Simulation summary

crystal & symmetry & theory & remark & highest Γ-point phonon frequency [1/cm] \\
\hline
YLuAl2O6 & P-3m1 & MACE-MPA-0 (machine-learned potential) & without LO-TO splitting & 824 \\